crystal & space group & functional & bulk modulus [GPa] & measured \\
\hline
rutile TiO2 & P42/mnm & r²SCAN+U & 235 & bulk modulus = 209 GPa (rutile, from high-pressure experiments) \\